Computed values

compound	case	functional	remark	polarization estimated from nominal ionic charges [μC/cm2]
perovskite phase of KNbO3	(111) film, ε_biax = 0%, Cm, pseudocubic axes ordered a ≤ b ≤ c	r²SCAN+rVV10	not checked against measurements; functionals give different space groups; the cell is polar, so this may be a frozen ferroelectric's response	25.4
perovskite SrHfO3 with 1 Bi for Sr and 1 K for Sr in 8 formula units	lowest arrangement found, stress-free, space group Pm, pseudocubic axes a ≤ b ≤ c	PBEsol	not checked against measurements; the cell is polar, so this may be a frozen ferroelectric's response; includes local shifts around the defects	6.0
BaTiO3 perovskite, 1 Ba replaced by K and 1 Ti replaced by Nb, 8 formula units	a single stress-free quasirandom cell with Cm symmetry, pseudocubic lattice constants a ≤ b ≤ c	r²SCAN+rVV10	not checked against measurements; the cell is polar, so this may be a frozen ferroelectric's response; includes local shifts around the defects	21.8
rutile cell of 16 TiO2 formula units with 1 Ti replaced with Dy and 1 H inserted interstitially	stress-free P1 cell, most stable atomic arrangement found, axes from the ideal rutile unit cell (a ≤ b)	r²SCAN+rVV10	not checked against measurements; the rutile cell can't hold a distortion that may lower it; the cell is polar, so this may be a frozen ferroelectric's response; undoped rutile TiO2 comes out much too soft; includes local shifts around the defects	7.4